Calculated properties

a-La0.63Ti0.37O1.685 by r²SCAN+rVV10 (remark: a learned potential made the glass) → electronic dielectric constant 4.40, static dielectric constant 23.3
amorphous B66Zr16Al13Si5 oxynitride with 38% N by r²SCAN+rVV10 (remark: a learned potential made the glass) → electronic dielectric constant 3.31, static dielectric constant 7.68